{"compound": "monoclinic hafnium(IV) oxide", "system": "silicon–silicon defect pair (SiHf–SiHf), spin state with total moment 0 μB for defect charge -2 and 1 μB for defect charge -3, metastable form of the defect at charge -2", "method": "HSE06", "remark": "a lower electronic state was found; one charge is never the lowest (negative U); the pair isn't bound at some charges; one vibration describes it poorly; from an extrapolated curve; such values missed their lab check", "Huang Rhys factor (charge -3, from the geometry of charge -2)": 63}
{"compound": "molybdenum", "space_group": "Im-3m, No. 229", "system": "pair of substitutional titanium (replacing molybdenum) and interstitial boron atoms, supercell, N_sites = 108", "method": "r2SCAN", "remark": "not checked against measurements; the interaction reaches far, so further shells and periodic images may matter", "binding energy (of the most stable configuration found, positive if they attract) [eV]": 0.098}